Simulation summary

1. Rh5Ge2Si (No. 55), (100) facet, d_slab = 5.4 Å: r²SCAN+D3(BJ) surface formation energy 2.16 J m-2
2. Hf2CSb (No. 166): PET-MAD-S 1.6 (machine-learned potential) GH 73.10 GPa, VRH Young's modulus 185.3 GPa, elastic constant C11 214.3 GPa, elastic constant C12 67.38 GPa, elastic constant C13 107.0 GPa, elastic constant C33 209.3 GPa
3. strontium calcium telluride Sr4CaTe5 (No. 139), neutral Te_i, 30 atoms per supercell, pure elements as reference: MACE-MPA-0+D3(BJ) (machine-learned potential) formation energy 1.85 eV
4. BaSr2S3 (Immm), F substituting for S (site 1 of 2), 1 in 15: SevenNet-0 (machine-learned potential) substitution energy E_sub -1.88 eV